DFT results

Ge1 In1 P1 (space group No. 160) by PET-OMat-S (machine-learned potential) → shear modulus (VRH average) 17.72 GPa, E_VRH 44.91 GPa, second-order elastic constant C11 76.26 GPa, second-order elastic constant C12 21.49 GPa, second-order elastic constant C13 14.31 GPa, second-order elastic constant C33 46.93 GPa
Ag1 Hf1 Mg1 Ti1 (space group No. 99) by PET-MAD-S 1.6 (machine-learned potential) → shear modulus (VRH average) 36.73 GPa, E_VRH 95.13 GPa, second-order elastic constant C11 142.8 GPa, second-order elastic constant C12 22.39 GPa, second-order elastic constant C13 68.27 GPa, second-order elastic constant C33 92.69 GPa
Cs2 Sc1 Se4 Y1 (space group No. 164), on the lattice of Cs2YScS4 by DFT (PBEsol) → shear modulus (VRH average) 31.13 GPa, E_VRH 80.70 GPa, second-order elastic constant C11 90.86 GPa, second-order elastic constant C12 45.66 GPa, second-order elastic constant C13 51.22 GPa
Pb4Sn2S3Se3 (space group Cm) by PET-OMAD-S (machine-learned potential) → shear modulus (VRH average) 22.31 GPa, E_VRH 57.56 GPa, Poisson's ratio (Hill) 0.290, polycrystalline P-wave velocity 3.208 km s⁻¹, vt (polycrystal) 1.744 km s⁻¹, Debye temperature from elastic constants 194.5 K
Ga2 Mn1 Ni1 Sr1 (space group No. 5) by PET-OMat-S (machine-learned potential) → shear modulus (VRH average) 11.82 GPa, E_VRH 32.73 GPa, Poisson's ratio (Hill) 0.385, polycrystalline P-wave velocity 3.304 km s⁻¹, vt (polycrystal) 1.431 km s⁻¹, Debye temperature from elastic constants 178.5 K
As1 Sb1 Si1 Zn1 (space group No. 24) by MACE-MPA-0 (machine-learned potential) → shear modulus (VRH average) 24.23 GPa, E_VRH 64.04 GPa, Poisson's ratio (Hill) 0.321, polycrystalline P-wave velocity 4.388 km s⁻¹, vt (polycrystal) 2.251 km s⁻¹, Debye temperature from elastic constants 256.1 K
InAlPSb (space group P3m1) by DFT (PBEsol) → shear modulus (VRH average) 28.63 GPa, E_VRH 73.89 GPa, second-order elastic constant C11 100.5 GPa, second-order elastic constant C12 42.13 GPa, second-order elastic constant C13 30.66 GPa, second-order elastic constant C33 121.6 GPa
rock-salt CrC by r2SCAN meta-GGA (remark: doubtful) → shear modulus (VRH average) 109.0 GPa, E_VRH 288.7 GPa, second-order elastic constant C11 414.0 GPa, second-order elastic constant C12 202.4 GPa, second-order elastic constant C44 111.3 GPa, Poisson's ratio (Hill) 0.324